Calculated properties

1. ZnCdSn2O6 (R3): HSE06 hybrid DFT (remark: doubtful: it includes the strain energy of another functional's geometry) formation energy referenced to the R-3 phases of CdSnO3 and ZnSnO3 10.48 meV per atom